Relaxed structures from a DFT study of P on C's site at the C core of the Lomer edge dislocation in SiC (F-43m)

They can include metastable forms and reference structures, such as a clean host or a free molecule. Learned potentials proposed many of the starting structures, and made any amorphous part.

The defect in the dipole's cell (C279PSi280, charge +1), relaxed in r2SCAN:
560
Lattice="15.3561 -15.482 -1.5404 15.3562 15.482 1.5401 0 0 12.3218" pbc="T T T"
Si 15.313 -13.812 -0.001
C 16.968 -12.721 0
C 13.915 -12.648 0
Si 15.747 -9.394 0
Si 18.826 -9.441 0
Si 12.737 -9.317 0
Si 9.729 -9.206 0
C 20.431 -8.353 0
C 14.276 -8.263 0
C 17.313 -8.304 0
C 8.186 -8.195 0
C 11.269 -8.206 0
Si 6.651 -5.16 0
Si 9.727 -5.162 0
Si 12.735 -5.073 0
Si 15.731 -4.99 0
Si 18.82 -4.95 0
Si 21.964 -4.881 0
Si 25.117 -4.879 -0.001
C 8.188 -4.176 0
C 5.18 -4.056 0
C 11.197 -4.06 0
C 14.164 -3.908 0
C 17.215 -3.862 0
C 20.339 -3.792 0
C 26.747 -3.788 0
C 23.543 -3.693 0
Si 7.042 -1.035 -0.001
Si 9.34 -1.044 0
Si 4.189 -0.66 -0.005
Si 12.198 -0.682 0
Si 1.128 -0.565 -0.005
Si 15.25 -0.588 0
Si 18.356 -0.522 0
Si 28.728 -0.497 -0.006
Si 21.552 -0.369 0
Si 25.537 -0.362 -0.001
C 15.066 -14.901 1.54
Si 14.073 -11.56 1.54
Si 17.122 -11.628 1.54
C 18.758 -10.56 1.54
C 15.663 -10.487 1.54
C 12.677 -10.372 1.54
Si 8.191 -7.183 1.54
Si 11.273 -7.186 1.54
Si 14.287 -7.195 1.54
Si 17.324 -7.193 1.54
Si 20.431 -7.205 1.54
Si 23.537 -7.21 1.54
C 6.642 -6.176 1.541
C 9.735 -6.176 1.54
C 12.778 -6.118 1.54
C 15.787 -6.082 1.54
C 18.866 -6.075 1.54
C 21.986 -6.037 1.54
Si 8.191 -3.173 1.54
Si 5.258 -3.009 1.538
Si 11.127 -3.019 1.54
Si 14.041 -2.824 1.54
Si 17.096 -2.762 1.54
Si 20.255 -2.669 1.54
Si 26.825 -2.66 1.537
Si 23.539 -2.537 1.539
C 6.777 -2.045 1.54
C 9.606 -2.05 1.54
C 12.446 -1.761 1.54
C 3.945 -1.739 1.532
C 15.465 -1.673 1.54
C 18.559 -1.615 1.54
C 28.516 -1.59 1.531
C 21.772 -1.483 1.54
C 25.314 -1.478 1.54
Si 6.237 1.44 1.54
Si 10.137 1.428 1.539
Si 3.049 1.605 1.54
Si 13.326 1.591 1.539
Si 16.418 1.654 1.539
Si 19.441 1.75 1.539
Si 27.648 1.765 1.54
Si 22.259 2.079 1.538
Si 24.835 2.086 1.54
C 8.181 2.406 1.54
C 11.59 2.647 1.537
C 4.779 2.657 1.54
C 14.762 2.751 1.539
C 17.816 2.822 1.538
C 20.705 3.038 1.537
C 26.386 3.052 1.54
C 23.544 3.32 1.539
Si 6.618 5.945 1.54
Si 9.747 5.941 1.54
Si 12.897 6.032 1.537
Si 15.984 6.078 1.539
Si 18.999 6.154 1.537
Si 22.005 6.271 1.54
C 8.186 7.109 1.54
C 11.297 7.126 1.54
C 14.416 7.172 1.539
C 17.456 7.211 1.538
C 20.461 7.272 1.54
Si 19.001 10.415 1.537
Si 12.907 10.539 1.536
Si 16.001 10.504 1.506
C 14.516 11.632 1.535
C 17.571 11.585 1.535
C 15.946 9.4 3.032
Si 15.313 -13.813 3.08
C 16.967 -12.722 3.08
C 13.915 -12.649 3.08
Si 15.746 -9.395 3.08
Si 18.824 -9.442 3.08
Si 12.738 -9.317 3.08
Si 9.732 -9.208 3.08
C 20.428 -8.354 3.08
C 14.276 -8.263 3.081
C 17.312 -8.304 3.08
C 8.191 -8.196 3.08
C 11.271 -8.206 3.08
Si 6.657 -5.159 3.079
Si 9.729 -5.161 3.08
Si 12.736 -5.073 3.081
Si 15.731 -4.99 3.081
Si 18.818 -4.95 3.08
Si 21.96 -4.881 3.08
Si 25.109 -4.879 3.079
C 8.191 -4.174 3.08
C 5.184 -4.054 3.08
C 11.199 -4.059 3.08
C 14.165 -3.907 3.081
C 17.214 -3.861 3.081
C 20.338 -3.792 3.08
C 26.744 -3.788 3.08
C 23.54 -3.692 3.08
Si 7.042 -1.036 3.08
Si 9.34 -1.042 3.08
Si 4.186 -0.664 3.079
Si 12.198 -0.681 3.08
Si 1.128 -0.569 3.077
Si 15.25 -0.587 3.08
Si 18.356 -0.521 3.08
Si 28.73 -0.504 3.079
Si 21.552 -0.368 3.08
Si 25.537 -0.363 3.08
C 5.9 0.38 3.08
C 10.477 0.374 3.08
C 2.8 0.519 3.08
C 13.576 0.512 3.08
C 16.665 0.572 3.08
C 19.763 0.668 3.08
C 27.324 0.679 3.081
C 22.728 1.065 3.08
C 24.364 1.068 3.08
Si 8.18 3.574 3.08
Si 11.456 3.747 3.075
Si 4.904 3.763 3.08
Si 14.605 3.838 3.077
Si 17.66 3.905 3.077
Si 20.62 4.085 3.075
Si 26.479 4.103 3.08
Si 23.548 4.284 3.079
C 6.593 4.782 3.08
C 9.772 4.777 3.079
C 12.96 4.902 3.069
C 16.065 4.984 3.077
C 19.064 5.087 3.068
C 22.016 5.264 3.079
C 25.074 5.27 3.08
Si 11.286 8.274 3.078
Si 14.394 8.288 3.069
Si 17.456 8.282 3.069
Si 20.466 8.292 3.079
C 9.74 9.446 3.08
C 12.861 9.407 3.078
C 18.956 9.364 3.079
Si 17.716 12.701 3.055
Si 14.619 12.765 3.056
C 16.27 13.825 3.074
Si 16.017 10.647 4.411
C 15.066 -14.901 4.621
Si 14.073 -11.56 4.621
Si 17.121 -11.628 4.621
C 18.757 -10.56 4.621
C 15.663 -10.487 4.621
C 12.677 -10.372 4.621
Si 8.201 -7.185 4.621
Si 11.277 -7.186 4.621
Si 14.288 -7.195 4.621
Si 17.323 -7.193 4.621
Si 20.427 -7.205 4.621
Si 23.523 -7.21 4.621
C 6.661 -6.173 4.621
C 9.74 -6.175 4.621
C 12.78 -6.118 4.621
C 15.787 -6.082 4.621
C 18.863 -6.075 4.621
C 21.978 -6.037 4.621
Si 8.191 -3.173 4.621
Si 5.257 -3.01 4.621
Si 11.127 -3.018 4.621
Si 14.042 -2.824 4.621
Si 17.096 -2.761 4.621
Si 20.255 -2.669 4.621
Si 26.828 -2.662 4.621
Si 23.539 -2.537 4.621
C 6.776 -2.045 4.621
C 9.606 -2.049 4.621
C 3.937 -1.75 4.621
C 12.446 -1.76 4.621
C 15.465 -1.672 4.621
C 18.559 -1.614 4.621
C 28.526 -1.605 4.621
C 21.772 -1.483 4.621
C 25.316 -1.479 4.621
Si 6.236 1.439 4.621
Si 10.137 1.429 4.62
Si 3.048 1.604 4.621
Si 13.325 1.591 4.62
Si 16.418 1.655 4.62
Si 19.442 1.75 4.62
Si 27.648 1.765 4.621
Si 22.259 2.08 4.62
Si 24.835 2.086 4.62
C 8.18 2.406 4.62
C 11.59 2.649 4.619
C 4.778 2.656 4.621
C 14.761 2.752 4.62
C 17.816 2.824 4.62
C 20.704 3.04 4.619
C 26.386 3.052 4.62
C 23.545 3.32 4.62
Si 6.614 5.943 4.62
Si 9.737 5.937 4.619
Si 12.872 6.002 4.602
Si 15.982 6.062 4.618
Si 19.022 6.126 4.601
Si 22.013 6.267 4.619
C 8.179 7.108 4.62
C 11.285 7.121 4.619
C 14.388 7.137 4.595
C 17.479 7.174 4.593
C 20.468 7.268 4.619
Si 19.011 10.413 4.611
Si 12.894 10.535 4.61
C 17.602 11.618 4.593
C 14.495 11.664 4.595
Si 15.313 -13.812 6.162
C 16.968 -12.722 6.161
C 13.915 -12.648 6.161
Si 15.746 -9.395 6.161
Si 18.824 -9.442 6.161
Si 12.738 -9.317 6.161
Si 9.732 -9.208 6.161
C 20.428 -8.354 6.161
C 14.276 -8.263 6.161
C 17.312 -8.304 6.161
C 8.19 -8.196 6.161
C 11.271 -8.206 6.161
Si 6.658 -5.159 6.163
Si 9.73 -5.161 6.161
Si 12.736 -5.073 6.161
Si 15.731 -4.99 6.161
Si 18.818 -4.95 6.161
Si 21.96 -4.881 6.161
Si 25.109 -4.879 6.162
C 8.191 -4.174 6.162
C 5.184 -4.054 6.161
C 11.199 -4.059 6.161
C 14.165 -3.907 6.161
C 17.214 -3.861 6.161
C 20.338 -3.792 6.161
C 26.744 -3.788 6.162
C 23.54 -3.692 6.161
Si 7.042 -1.035 6.161
Si 9.34 -1.042 6.161
Si 4.186 -0.664 6.163
Si 12.198 -0.681 6.161
Si 1.128 -0.569 6.164
Si 15.25 -0.587 6.161
Si 18.356 -0.52 6.161
Si 28.73 -0.503 6.162
Si 21.552 -0.368 6.161
Si 25.537 -0.362 6.161
C 5.9 0.38 6.161
C 10.477 0.375 6.161
C 2.8 0.519 6.162
C 13.576 0.512 6.161
C 16.665 0.573 6.161
C 19.762 0.668 6.161
C 27.324 0.679 6.161
C 22.728 1.065 6.161
C 24.364 1.069 6.161
Si 8.179 3.573 6.161
Si 11.456 3.749 6.161
Si 4.904 3.762 6.161
Si 14.603 3.838 6.161
Si 17.662 3.906 6.161
Si 20.619 4.088 6.161
Si 26.48 4.103 6.161
Si 23.548 4.284 6.161
C 6.591 4.782 6.161
C 9.77 4.777 6.161
C 12.96 4.91 6.161
C 16.065 4.984 6.161
C 19.061 5.096 6.161
C 22.017 5.265 6.161
C 25.074 5.27 6.161
Si 14.185 8.134 6.161
Si 17.641 8.133 6.161
Si 11.239 8.271 6.161
Si 20.503 8.288 6.161
C 9.715 9.447 6.161
C 12.801 9.402 6.161
P 15.929 9.402 6.161
C 19 9.365 6.161
Si 14.638 12.747 6.161
Si 17.7 12.687 6.161
C 16.269 13.82 6.161
C 15.065 -14.896 7.703
Si 14.073 -11.558 7.701
Si 17.122 -11.627 7.701
C 18.758 -10.559 7.701
C 15.663 -10.487 7.701
C 12.677 -10.371 7.701
Si 8.191 -7.184 7.702
Si 11.273 -7.186 7.701
Si 14.287 -7.195 7.701
Si 17.324 -7.193 7.701
Si 20.431 -7.205 7.701
Si 23.537 -7.21 7.702
C 6.642 -6.176 7.701
C 9.735 -6.176 7.701
C 12.778 -6.118 7.701
C 15.787 -6.082 7.701
C 18.866 -6.075 7.701
C 21.986 -6.037 7.701
Si 8.191 -3.173 7.702
Si 5.258 -3.009 7.704
Si 11.127 -3.018 7.702
Si 14.042 -2.824 7.701
Si 17.096 -2.761 7.701
Si 20.255 -2.669 7.701
Si 26.825 -2.659 7.704
Si 23.539 -2.537 7.702
C 6.777 -2.045 7.702
C 9.606 -2.049 7.702
C 12.447 -1.76 7.701
C 3.945 -1.739 7.71
C 15.465 -1.672 7.701
C 18.559 -1.614 7.701
C 28.516 -1.589 7.71
C 21.771 -1.483 7.701
C 25.314 -1.478 7.702
Si 6.237 1.44 7.702
Si 10.137 1.429 7.702
Si 3.049 1.605 7.702
Si 13.325 1.591 7.702
Si 16.418 1.655 7.702
Si 19.442 1.75 7.702
Si 27.648 1.765 7.701
Si 22.259 2.08 7.702
Si 24.835 2.086 7.701
C 8.18 2.406 7.702
C 11.59 2.65 7.703
C 4.779 2.657 7.701
C 14.761 2.752 7.702
C 17.816 2.824 7.702
C 20.704 3.041 7.703
C 26.386 3.052 7.701
C 23.544 3.32 7.702
Si 6.614 5.944 7.702
Si 9.737 5.937 7.703
Si 12.872 6.002 7.72
Si 15.982 6.061 7.704
Si 19.022 6.125 7.721
Si 22.013 6.267 7.703
C 8.179 7.108 7.702
C 11.285 7.121 7.703
C 14.388 7.137 7.728
C 17.479 7.174 7.73
C 20.468 7.268 7.703
Si 19.011 10.413 7.711
Si 12.894 10.535 7.712
C 17.602 11.618 7.729
C 14.495 11.664 7.728
Si 16.017 10.647 7.911
Si 15.313 -13.808 9.242
C 16.968 -12.719 9.242
C 13.914 -12.645 9.242
Si 15.747 -9.395 9.241
Si 18.826 -9.441 9.241
Si 12.737 -9.317 9.241
Si 9.729 -9.206 9.242
C 20.431 -8.353 9.241
C 14.276 -8.263 9.241
C 17.313 -8.304 9.241
C 8.186 -8.195 9.242
C 11.269 -8.206 9.242
Si 6.652 -5.16 9.242
Si 9.727 -5.162 9.242
Si 12.735 -5.073 9.241
Si 15.731 -4.99 9.241
Si 18.82 -4.95 9.241
Si 21.964 -4.881 9.242
Si 25.117 -4.879 9.242
C 8.188 -4.176 9.241
C 5.18 -4.056 9.242
C 11.197 -4.06 9.241
C 14.164 -3.908 9.241
C 17.215 -3.862 9.241
C 20.339 -3.792 9.241
C 26.747 -3.788 9.242
C 23.543 -3.693 9.241
Si 7.042 -1.035 9.242
Si 9.34 -1.042 9.242
Si 4.189 -0.66 9.247
Si 12.198 -0.681 9.242
Si 1.128 -0.565 9.247
Si 15.25 -0.587 9.242
Si 18.356 -0.521 9.242
Si 28.727 -0.496 9.247
Si 21.552 -0.368 9.242
Si 25.537 -0.361 9.242
C 5.902 0.383 9.243
C 10.477 0.374 9.242
C 2.802 0.523 9.243
C 13.576 0.512 9.242
C 16.665 0.572 9.242
C 19.762 0.668 9.242
C 27.322 0.684 9.244
C 22.727 1.065 9.242
C 24.363 1.069 9.242
Si 8.18 3.574 9.242
Si 11.456 3.747 9.247
Si 4.905 3.764 9.242
Si 14.605 3.838 9.245
Si 17.66 3.905 9.245
Si 20.62 4.085 9.247
Si 26.479 4.104 9.241
Si 23.548 4.284 9.242
C 6.593 4.782 9.242
C 9.772 4.777 9.243
C 16.065 4.984 9.245
C 22.016 5.264 9.243
C 25.074 5.271 9.242
Si 11.286 8.274 9.244
Si 20.466 8.292 9.243
C 9.74 9.446 9.242
C 12.861 9.407 9.244
C 18.956 9.363 9.243
C 16.27 13.826 9.248
C 12.96 4.902 9.253
C 19.064 5.087 9.254
Si 14.394 8.288 9.253
Si 17.456 8.282 9.253
C 15.946 9.4 9.29
Si 17.716 12.701 9.267
Si 14.619 12.765 9.266
C 15.066 -14.896 10.78
Si 14.073 -11.558 10.782
Si 17.122 -11.627 10.782
C 18.759 -10.559 10.782
C 15.663 -10.486 10.782
C 12.676 -10.371 10.782
Si 8.188 -7.183 10.782
Si 11.273 -7.186 10.782
Si 14.287 -7.195 10.782
Si 17.324 -7.193 10.782
Si 20.433 -7.204 10.782
Si 23.54 -7.209 10.782
C 6.64 -6.176 10.782
C 9.734 -6.176 10.782
C 12.777 -6.118 10.782
C 15.787 -6.082 10.782
C 18.867 -6.076 10.782
C 21.988 -6.037 10.782
Si 8.189 -3.174 10.782
Si 5.254 -3.01 10.782
Si 11.126 -3.019 10.782
Si 14.041 -2.825 10.781
Si 17.096 -2.762 10.781
Si 20.256 -2.669 10.781
Si 26.829 -2.661 10.782
Si 23.541 -2.537 10.782
C 9.605 -2.051 10.782
C 6.774 -2.046 10.782
C 12.446 -1.761 10.782
C 3.935 -1.749 10.782
C 15.465 -1.673 10.781
C 18.559 -1.615 10.781
C 28.526 -1.601 10.782
C 21.772 -1.483 10.781
C 25.316 -1.479 10.782
Si 6.24 1.443 10.782
Si 10.137 1.429 10.783
Si 3.05 1.608 10.782
Si 13.326 1.591 10.783
Si 16.418 1.654 10.783
Si 19.441 1.75 10.783
Si 27.646 1.77 10.782
Si 22.259 2.079 10.783
Si 24.835 2.087 10.782
C 8.181 2.407 10.782
C 11.59 2.648 10.785
C 4.78 2.658 10.782
C 14.762 2.751 10.784
C 17.816 2.822 10.784
C 20.705 3.038 10.785
C 26.384 3.056 10.782
C 23.544 3.32 10.782
Si 6.618 5.945 10.782
Si 9.747 5.941 10.783
Si 12.897 6.032 10.785
Si 15.984 6.078 10.784
Si 18.999 6.154 10.785
Si 22.005 6.271 10.782
C 8.186 7.109 10.782
C 11.297 7.126 10.782
C 14.416 7.172 10.783
C 17.456 7.211 10.784
C 20.461 7.272 10.782
Si 19.001 10.415 10.785
Si 12.907 10.539 10.786
Si 16.001 10.504 10.815
C 14.516 11.632 10.787
C 17.571 11.585 10.787
C 5.902 0.383 12.32
C 10.477 0.372 12.322
C 2.802 0.523 12.32
C 13.576 0.51 12.322
C 16.665 0.57 12.322
C 19.762 0.666 12.322
C 27.322 0.684 12.319
C 22.729 1.063 12.322
C 24.364 1.068 12.322
Si 8.183 3.576 12.322
Si 4.906 3.764 12.322
Si 11.462 3.755 12.322
Si 14.607 3.843 12.322
Si 17.659 3.91 12.322
Si 20.613 4.092 12.322
Si 26.478 4.105 12.322
Si 23.545 4.286 12.322
C 6.595 4.783 12.322
C 9.776 4.78 12.322
C 12.969 4.916 12.322
C 16.066 4.987 12.322
C 19.055 5.1 12.322
C 22.013 5.266 12.322
C 25.072 5.271 12.322
Si 11.292 8.277 12.322
Si 14.402 8.286 12.322
Si 17.448 8.282 12.322
Si 20.462 8.294 12.322
C 9.742 9.446 12.322
C 12.864 9.408 12.322
C 15.944 9.396 12.322
C 18.953 9.364 12.322
Si 14.634 12.741 12.322
Si 17.697 12.677 12.322
C 16.269 13.822 12.322
